Formula & Space group & System & Method & D(E) averaged from about 0.4 eV below to about 0.4 eV above E$_{F}$ [states/eV per atom] \\
\hline
Zr2CN & P4/mmm & neutral C interstitial, 32-atom cell & DFT-PBEsol & 0.256 \\